First-principles data

According to DFT-r2SCAN, orthorhombic TiZnCuO4 (Imma, #74) has a shear modulus of 61 GPa and a Young's modulus of 164 GPa.